Computed values

Task: estimate the PBEsol result for wurtzite indium bismuthide.
Answer: total-energy difference E − E_Immm 61.44 meV atom⁻¹

Task: estimate the rev-vdW-DF2 result for GeBi4Te7 (P-3m1).
Answer: ρ 7.476 g/cm3, mean nearest-neighbour distance 3.082 Å, lattice parameter along the a axis 4.389 Å, c 23.99 Å and Bi-site bond length averaged over the 6 nearest neighbours 3.176 Å
Measurements on it find a density of 7.61 g/cm³ (hexagonal) and a = 4.36 Å (GeSb4Te7 type, trigonal).

Task: estimate the PBE result for MgGeZnO3 (P3m1).
Answer: calculated E_g 0.94 eV

Task: estimate the r²SCAN result for VMo2NbO8 (Pmmm) (remark: doubtful).
Answer: calculated E_g 0.00 eV